[DFT-HSE06] SrCuP2O7 in P21/c: calculated lowest direct bandgap = 4.36 eV
[DFT-HSE06] Pu₂Br₃F in C2/m: calculated energy band gap = 0.27 eV
[r2SCAN+rVV10] ordered YTe₀.₈S₀.₂ in I4/mmm: density of states at the Fermi energy = 0.40 per eV per atom
[DFT-r2SCAN] Ti₂Ta₃B₆ in Cmmm: formation energy per atom = -0.94 eV per atom